Computed values

NbSiC2 [P3m1], Sb substituting for Si (site 1 of 3), 1 in 9 by AM05 → electronic DOS in a window of about ±0.4 eV centered on the Fermi energy 0.364 states/eV per atom
Pt₅HgP [P4/mmm, no. 123], Ir replacing Pt (Ir_{Pt}) (12-fold site), 1-in-20 replacement by DFT (PBEsol) → electronic DOS in a window of about ±0.4 eV centered on the Fermi energy 0.553 states/eV per atom
Al₄P₂S₃ [P-6m2, no. 187] by DFT (PBE) (remark: doubtful) → electronic DOS in a window of about ±0.4 eV centered on the Fermi energy 0.185 states/eV per atom
Au3Cu3Sn2 [Amm2] by DFT (PBEsol) → electronic DOS in a window of about ±0.4 eV centered on the Fermi energy 0.275 states/eV per atom
Ga₃In₂Sb₅ [R3m, no. 160] by DFT (PBEsol) (remark: doubtful) → electronic DOS in a window of about ±0.4 eV centered on the Fermi energy 0.057 states/eV per atom
WMoSi₄ [C2/m, no. 12], neutral W-on-Mo antisite defect (W_{Mo}), calculated in a cell of 36 atoms by DFT (PBE) → electronic DOS in a window of about ±0.4 eV centered on the Fermi energy 0.119 states/eV per atom
ThSc₃As₄ [Pm-3m, no. 221], neutral vacant Sc site (Va_{Sc}), calculated in a cell of 32 atoms by DFT (PBEsol) → electronic DOS in a window of about ±0.4 eV centered on the Fermi energy 0.239 states/eV per atom
Ta2Nb4CN2 [C2] by TPSS → electronic DOS in a window of about ±0.4 eV centered on the Fermi energy 0.346 states/eV per atom